First-principles data

the aqueous cleavage of the Sc-O bond of Sc(OH)F(H2O)-OSc(OH)2(H2O) (a cluster model of Sc2O3) by HF, 3 further explicit waters, etchant at 1 mol/L, a path on which the metal first binds the new group | ωB97M-V/SMD//B3LYP-D4 (remark: this method missed its lab check; includes the metal's uptake of water; the metal may hold too few waters; forms with a further bridge, which can be much lower, were left out) | electronic energy of the reactant complex relative to the separated reactants: -184.4 kJ/mol | electronic energy of the first transition state relative to the separated reactants (Sc-F forms): -163.3 kJ/mol | electronic energy of the second transition state relative to the separated reactants (Sc-O breaks): -164.6 kJ/mol
amorphous In-Ga-Zn oxide (In:Ga:Zn = 1:3:6), O atom (bonded to 2 Ga and 2 Zn at 1.89 to 2.18 Å), defect-free, quenched sample 6 | LAK on r²SCAN geometries (remark: such values missed their lab check; a learned potential made the glass) | quadrupole coupling C_Q of ¹⁷O: -1.62 MHz
zinc-blende BN, O(N)-v(B) complex, +1 charge state, S = 3/2, near-C3v symmetry | r²SCAN on HSE06 geometries (remark: a state with opposed spins is lower; not HSE06's ground state) | net spin on all the B atoms: -0.07 electrons | net spin on all the N atoms: 3.01 electrons | net spin on all the O atoms: 0.06 electrons
β-ZrF4(100), reaction Zr(CH3CN)* + CH3CN(g) → Zr(CH3CN)2* at a top Zr atom (originally bonded to 6 F), 1.54 nm² cell | rev-vdW-DF2//r²SCAN+rVV10 (remark: not checked against measurements) | reaction energy of the ligand's uptake: -0.83 eV
hydroxylated β-Ga2O3(010), with 5.8 terminal OH and 5.8 bridging OH per nm², recoil ejection of H from the surface, 5.703 eV H recoil perpendicular to and away from the surface, outermost site, 1 H–O surface bond, cell area 1.37 nm², 0 K, one run | r²SCAN molecular dynamics | rise of the H (at 1.79 fs): 0.53 Å | rise of the H (at 4.55 fs): 1.04 Å | rise of the H (at 9.21 fs): 1.54 Å | rise of the H (at 15.95 fs): 2.05 Å | rise of the H (at 23.96 fs): 2.56 Å
diamond cubic Si (Fd-3m, #227), Bi(Si)-Pt(Si) complex, charge 0, spin 1/2, about Cs symmetry, nucleus: Si with 3 Si at 2.32 to 2.35 Å and 1 Pt at 2.33 Å, 2.33 Å from the atom with the most spin | r²SCAN on HSE06 geometries (remark: the ground state is unsure; rough, as it's sensitive to the k-mesh; the isotropic part lacks core polarization) | isotropic ²⁹Si hyperfine coupling a: -4.56 MHz | axial ²⁹Si hyperfine coupling b (A∥ = a + 2b): -7.00 MHz
loss of one H atom from adsorbed HCHO to the Si/Ti-terminated Ti5Si3(0001) surface, leaving HCO* and H* | r²SCAN+rVV10//rev-vdW-DF2 (remark: not checked against measurements; run without spin, with rev-vdW-DF2's change with spin added; the program warned about an electronic state) | reaction energy (each species adsorbed separately): -1.24 eV
the aqueous cleavage of the Si-Ge bond of SiH(OH)2-GeH3 (a cluster model of SiGe) by HF2⁻ with NH4⁺, 3 further explicit waters, etchant at 1 mol/L, its parts already together, associative path | ωB97M-V/SMD//B3LYP-D4 (remark: this method missed its lab check) | electronic energy of the reactant complex relative to the separated reactants: -38.1 kJ/mol | electronic energy of the first transition state relative to the separated reactants (Si-F forms): -15.1 kJ/mol | electronic energy of the first intermediate relative to the separated reactants (adduct): -32.0 kJ/mol | electronic energy of the second transition state relative to the separated reactants (Si-Ge breaks): -20.2 kJ/mol | electronic energy of the second intermediate relative to the separated reactants (with the bond broken and a new group on the center): -40.6 kJ/mol | electronic energy of the third transition state relative to the separated reactants (H transfer): -33.6 kJ/mol
WN (Pm-3m, #221), O(i), most stable site, O replaces N and kicks it off its lattice site, O bonded to 4 W, displaced N off-lattice, O referenced to O2 gas | RPBE on rescaled r²SCAN geometries (remark: not checked against measurements; the lowest interstitial has a host atom off its site, which may take a high barrier to reach; in the undisturbed crystal it would dissolve less, bind to vacancies much more strongly and perhaps move faster) | solution energy (without zero-point energy): -1.29 eV | solution energy (with zero-point energy from r2SCAN): -1.25 eV
vapor-phase conversion of MoI4 and SiH2Cl2 into MoHI3 and SiHCl2I by exchange of ligands | ωB97X-D3(BJ) | Mo-I distance (reacting bond in the first reactant): 2.53 Å | Mo-I Mayer bond order (reacting bond in the first reactant): 1.28 | Hirshfeld charge on the Mo in the first reactant: 0.34 e | Si-H distance (reacting bond in the second reactant): 1.47 Å | Si-H Mayer bond order (reacting bond in the second reactant): 0.94 | Hirshfeld charge on the Si in the second reactant: 0.35 e
V_Si near the interface in SiO2/4H-SiC model 3, with SiO2 on both polar faces, Si-terminated (0001) 4H-SiC/SiO2 interface 1, site 5.8 Å from it on the 4H-SiC side, bonded to 4 C | HISS (remark: one site in one model; the defect moves or rebonds away from this site; the same calculation in HSE06 missed its lab check) | transition level above valence band of 4H-SiC (0/-1): 2.31 eV
single W adatom on Cu(100) with 0.25 ML Mg substituted into the top layer | r²SCAN+rVV10 (remark: this method missed its lab check on metal adatoms; functionals disagree on its spin; the added element's arrangement is assumed; one such structure, met by chance) | adsorption energy from the free atom, once it has entered or rearranged the surface: -4.883 eV